DFT results

bare Pt(111) slab, surface Pt atom (bonded to 9 Pt, and to C of the adsorbate; 0.1 Å above the adsorbate-free surface's top heavy atom; one of 3 alike) beside the adsorbed product of the step Pt(MeCp)Me3 → C9H15Pt* + H* (Pt(MeCp)Me3 dissociates at a C-H bond of the ring's methyl), surface concentration Γ = 0.94 nm⁻² | r2SCAN+rVV10 (remark: the program warned about the relaxation's electronic state; the product may have lower forms) | smallest bond length d(Pt–Pt) 2.74 Å | upper end of the Pt–Pt bond-length range 2.90 Å | substrate–adsorbate bond distance d(Pt–C) 2.30 Å